First-principles data

r²SCAN+rVV10 predicts that HI adsorbed on α-cristobalite SiO2(101) with 4.9 single silanols per nm² (coverage 0.61 per nm², intact) has a surface deformation energy of 0.15 eV, a ΔE_def of the adsorbate of 0.02 eV, an E_int between the deformed adsorbate and surface of -0.52 eV, an E_c^nl contribution to E_ads of -0.12 eV, a ZPE change on adsorption of 0.04 eV and a highest adsorbate harmonic frequency of 1862 1/cm.